Computed values

Task: estimate the r2SCAN+rVV10 result for Pd5Te4 [P21/c].
Answer: formation energy per atom -0.26 eV atom⁻¹